At the PET-OMat-S (machine-learned potential) level, Hf3Ru2Cu [P4/mmm, no. 123] shows a softest optical mode frequency at q = 0 (negative if unstable) of 66.74 cm⁻¹.

At the DFT (PBEsol) level, Fr2CdH4 [I4/mmm, no. 139] (+1.8% shear strain between [001] and [110]) shows a strain energy of 0.130 meV per atom and a shear component of the stress tensor of 0.114 GPa.

At the RPA@r2SCAN level, CaPtAl2 [R3m, no. 160] shows an E_f of -0.78 eV per atom.

At the r2SCAN meta-GGA level, K2NiF4-type Ba2RuO4 shows an electronic density of states near the Fermi level (within about 0.2 eV) of 0.575 states/eV per atom.

According to DFT (PBEsol), BaAuGa2Al [I-4m2, no. 119] has a C33 of 97.36 GPa, a C44 of 29.06 GPa, a ν_VRH of 0.303, a longitudinal acoustic velocity (polycrystalline average) of 3.684 km/s, a vt (polycrystal) of 1.960 km/s and an elastic-constant Debye temperature TD of 233.6 K.

According to MACE-MPA-0 (machine-learned potential), NiSi2 [Fm-3m] (+4.5% shear strain between [110] and [001]) has a softest optical mode frequency at q = 0 (negative if unstable) of 251.3 cm⁻¹.

At the DFT (PBEsol) level, Sc2PbSb [R-3m, no. 166] (remark: without LO-TO splitting) shows a highest Γ-point phonon frequency of 239 cm⁻¹.

At the GW (G0W0@r2SCAN) level, Cs2RbInF6 [Fm-3m, no. 225] shows a theoretical bandgap of 9.16 eV.

At the DFT (PBEsol) level, BAl2N3 [Cmc21, no. 36] shows a theoretical minimum direct band gap of 4.700 eV.

According to DFT (PBEsol), Cu2Ga2SeSTe2 [C2] (remark: doubtful: the gap is so narrow that the bands may be inverted) has a harmonic mean of the directional hole effective masses of 0.118 m_e.

According to PET-MAD-S 1.6+D3(BJ) (machine-learned potential), InGa4BAs6 [P3m1, no. 156] has an E_f of -0.25 eV per atom.

According to mBEEF, Au3Pd2 [I4/mmm, no. 139] (remark: doubtful: it includes the strain energy of another functional's geometry) has an E_f of -0.09 eV per atom.

At the HSE12s level, NiGe [P213, no. 198] (on the lattice of NiSi) shows a softest optical mode frequency at q = 0 (negative if unstable) of 107.0 cm⁻¹.

At the DFT (PBEsol) level, Cs2PuBr3Cl3 [P1, no. 1] shows a G_VRH of 4.93 GPa, a modulus of elasticity (Hill average) of 12.99 GPa, a highest Γ-point phonon frequency of the simulation cell of 268.5 cm⁻¹, a maximum local spin moment of 3.999 Bohr magnetons, an alloy formation enthalpy from the P-3m1 parent compounds Cs2PuCl6 and Cs2PuBr6 of 3.191 meV per atom and a ν_VRH of 0.317.

At the BEEF-vdW level, CaSnS2 [P4/mmm, no. 123] (+1.5% biaxial strain in the (001) plane) shows a V/N of 25.4 Å³/atom.

At the HSE06 hybrid DFT level, CdSiF6 [R-3] shows a softest optical mode frequency at q = 0 (negative if unstable) of 88.29 cm⁻¹.